## clean hexagonal La2O3(0001), B atom (in B2H6; bonded to 3 H, and to O of the surface) of reacted B2H6 (rearranged), surface coverage 0.83 nm⁻²
HSE06 ΔSCF on r2SCAN+rVV10 geometries results
remark: its lab check passed, but had no case like this; other products may be lower; a little less sure, as it converged slowly
B 1s BE (vs. E_vac of the adsorbate-free surface, one-point calibration to experiment): 194.42 eV

## bare (100) face of TiN, B atom (in BH2; bonded to 2 H, and to N and Ti of the surface) of the adsorbed product of the step BH3 → BH2* + H*, surface coverage 0.86 nm⁻²
PBEsol ΔSCF on r2SCAN+rVV10 geometries results
remark: its lab check passed, but had no case like this; the product may have lower forms
B 1s BE (vs. E_F, one-point calibration to experiment): 189.17 eV

## (101) face of alpha-cristobalite SiO2 carrying 4.9 hydroxyls per square nanometre as single silanols, B atom (bonded to 3 I, and to O of the surface) of intact adsorbed BI3, surface coverage 0.61 nm⁻²
PBEsol ΔSCF on r2SCAN+rVV10 geometries results
remark: its lab check passed, but had no case like this
B 1s BE (vs. E_vac of the adsorbate-free surface, one-point calibration to experiment): 198.21 eV

## clean C54-TiSi2(001), B atom (bonded to 3 H, and to Si and 2 Ti of the surface) of intact adsorbed BH3, surface coverage 0.64 nm⁻²
PBEsol ΔSCF on r2SCAN+rVV10 geometries results
remark: its lab check passed, but had no case like this; the thin slab distorts; the surface is metastable, as it has a lower form; a bond of the surface opens
B 1s BE (vs. E_F, one-point calibration to experiment): 188.34 eV

## hydroxylated wurtzite ZnO(0001) surface with 5.6 OH per nm² in bridge sites, B atom (bonded to 3 Cl, and to O of the surface) of intact adsorbed BCl3, surface coverage 0.92 nm⁻²
PBEsol ΔSCF on r2SCAN+rVV10 geometries results
remark: its lab check passed, but had no case like this; the slab has an unscreened polarization field; the slab's own field lowers the top's lines by roughly 0.2 eV against the substrate's; at best metastable, as a reacted form is lower; a bond of the surface opens
B 1s BE (vs. E_vac of the adsorbate-free surface, one-point calibration to experiment): 195.42 eV

## bare (100) face of MgO, B atom (in B2H6; bonded to 4 H) of reacted B2H6 (rearranged), surface coverage 0.71 nm⁻²
PBEsol ΔSCF on r2SCAN+rVV10 geometries results
remark: its lab check passed, but had no case like this; other products may be lower
B 1s BE (vs. E_vac of the adsorbate-free surface, one-point calibration to experiment): 193.30 eV